DFT results

We ran r²SCAN+rVV10 on RbWCl6 (R-3) and found that its maximum local magnetic moment is 0.58 μ_B, its spontaneous magnetization is 0.00 T and its ferromagnetic stabilization energy relative to the lowest competing magnetic order is -1 meV per magnetic atom.
When BiCrS3 (R3c) is calculated with r²SCAN+rVV10, the maximum local magnetic moment is 2.76 μ_B, the spontaneous magnetization is 0.34 T and the ferromagnetic stabilization energy relative to the lowest competing magnetic order is 11 meV per magnetic atom.
We ran r²SCAN on YSc3Cu2 (P4/mmm) and found that its maximum local magnetic moment is 0.15 μ_B, its spontaneous magnetization is 0.05 T and its magnitude of the spin polarisation P at the Fermi energy is 9 %.
When KMnTe2 (I-4m2) is calculated with r²SCAN+rVV10, the maximum local magnetic moment is 4.12 μ_B, the spontaneous magnetization is 0.36 T, the magnitude of the spin polarisation P at the Fermi energy is 100 % and the ferromagnetic stabilization energy relative to the lowest competing magnetic order is 29 meV per magnetic atom.
When LiCrSe2 (P-3m1) is calculated with r²SCAN (remark: the magnetic order is undecided), the maximum local magnetic moment is 2.94 μ_B, the spontaneous magnetization is 0.47 T and the ferromagnetic stabilization energy relative to the lowest competing magnetic order is 0.0 meV per magnetic atom.
We ran r²SCAN on KEuS2 (R-3m) (remark: the magnetic order is undecided) and found that its maximum local magnetic moment is 6.32 μ_B, its spontaneous magnetization is 0.64 T, its magnitude of the spin polarisation P at the Fermi energy is 100 % and its ferromagnetic stabilization energy relative to the lowest competing magnetic order is 0.0 meV per magnetic atom.
We ran r²SCAN+rVV10 on MnCl3 (P31) and found that its maximum local magnetic moment is 3.62 μ_B, its spontaneous magnetization is 0.53 T and its ferromagnetic stabilization energy relative to the lowest competing magnetic order is 34 meV per magnetic atom.
We ran r²SCAN on Ti3AuO (Pm-3m) and found that its maximum local magnetic moment is 0.40 μ_B and its magnitude of the spin polarisation P at the Fermi energy is 57 %.